Calculations on interstitial N in diamond cubic Si (Fd-3m) (charge 0, spin 1/2, about Cs symmetry, nucleus: Si with 4 Si at 2.29 to 2.36 Å, 2.29 Å from the atom with the most spin, mean of 2 alike) with DD-PBE0 on HSE06 geometries yield a ∫(ρ↑ − ρ↓) dV over the atom's Voronoi cell of 0.028 electrons.